Computed values

Task: estimate the r2SCAN result for Re incorporated on the Ga sublattice in zinc blende gallium phosphide (charge 0, atom: P with 1 Re at 2.29 Å and 3 Ga at 2.38 to 2.39 Å, 2.3 Å from the defect).
Answer: QTAIM atomic charge of P in the ground state -0.67 e and P Bader charge variation ΔQ with respect to the perfect lattice 0.13 e